DFT results

## Ti4GaC2Bi (space group P-6m2), +1.5% uniaxial strain along [0001]
GGA-PBE results
electronic density of states near the Fermi level (within about 0.2 eV): 0.491 states/eV per atom
strain energy: 2.088 meV per atom
tension-positive uniaxial stress: 2.821 GPa

## GeSe<sub>2</sub> (space group I-42d)
GGA-PBEsol results
remark: doubtful: it relaxed to a cell whose proportions differ from the given one's by over 8%
shear modulus (VRH average): 10.83 GPa
E<sub>Hill</sub>: 27.13 GPa
elastic tensor component C<sub>11</sub>: 33.06 GPa
elastic tensor component C<sub>12</sub>: 1.14 GPa
elastic tensor component C<sub>13</sub>: 21.83 GPa
measured: GeSe2 (amorphous): shear modulus 10 GPa, Young's modulus 27.5 GPa